r²SCAN+U run on monoclinic Fe2(PO4)Cl in #15 finished: energy above hull = 0.0 meV/atom, density = 3.67 g/cm³
r²SCAN+SOC run on monoclinic C12H20F2GeN2O2 in #15 finished: valence spin splitting = 0.00 meV, valence spin splitting coefficient α = 0.00 eV Å, conduction spin splitting = 0.00 meV, conduction spin splitting coefficient α = 0.00 eV Å
HSE06 run on triclinic C9H14ClNO4 in #2 finished: calculated least direct gap = 5.54 eV, calculated band gap with spin-orbit coupling = 5.44 eV
r2SCAN run on trigonal Sr2SF2 in #164 finished: electron effective mass = 0.56 m_e
r²SCAN+rVV10 run on orthorhombic Ca2HfSe4 in #55 finished: bulk over shear modulus = 1.97, longitudinal sound speed = 4.17 km/s, transverse sound speed = 2.30 km/s, mean sound speed = 2.56 km/s, Debye temperature = 259 K, minimum lattice thermal conductivity = 0.56 W/(m K)
r2SCAN run on orthorhombic Mg2Ir5Si3 in #36 finished: volume = 14.4 Å³/atom
r2SCAN run on rhombohedral CaLa2SnO6 in #148 finished: quadrupole coupling size (O) = 2.33 MHz, highest NQR line (O) = 0.628 MHz
r²SCAN+rVV10 run on Sn3AsTe2 in I4/mmm finished: resistivity times mean free path along worst axis = 39.6 ×10⁻¹⁶ Ω m²